Simulation summary

According to r2SCAN, rhombohedral CsO3Br (#160) has a mean atomic volume of 20.1 A^3/atom.
At the optB88-vdW level, SnSi2Ge3 (Imm2) (+1% uniaxial strain along [001], other dimensions held) shows a calculated E_gap of 0.00 eV.
At the rev-vdW-DF2 level, Ga2B2N3As (Pmm2) shows a theoretical density of 4.092 g/cm³, an avg. NN distance rNN of 1.719 Å, a length of lattice vector a of 3.083 Å, a lattice parameter b of 6.769 Å, a cell parameter along the c axis of 5.407 Å and an average As-site bond length (3 nearest neighbors) of 1.983 Å.
At the r2SCAN level, Au2Mg (I4/mmm) (remark: without LO-TO splitting) shows a highest Γ-point phonon frequency of 221 cm^-1.
According to MACE-MPA-0 (machine-learned potential), Si3N2P2 (Pm) has a lowest q = 0 optical phonon frequency ν_opt (minus sign if imaginary) of 60.01 cm^-1.
At the PBEsol level, rhombohedral Sn2SSe (#166) (cell parameters taken from Pb2SSe) shows a bulk modulus K of 41 GPa.
At the PBE level, hexagonal Zr3S (#182) shows a formation energy of -0.77 eV/atom.
At the PBE level, monoclinic IrNb2ZrSi4 (#6) (remark: doubtful: it includes the strain energy of another functional's geometry) shows a formation energy of -0.53 eV/atom.
At the r2SCAN level, rhombohedral V2Ti4ZrN7 (#160) (remark: doubtful: it includes the strain energy of another functional's geometry) shows a formation energy of -1.68 eV/atom.
According to PBEsol, ZnAl2GeO6 (I4/m) has a conduction-band effective mass of 0.29 m_0.
At the PBEsol level, tetragonal NbZrN2 (#123) (-3% uniaxial strain parallel to [110]) shows an average DOS within approximately ±0.2 eV of the Fermi level of 0.434 states/eV per atom.
At the LDA level, trigonal AlGa2N3 (#156) (-2.4% uniaxial strain parallel to [11-20]) shows a mean atomic volume of 10.6 A^3/atom.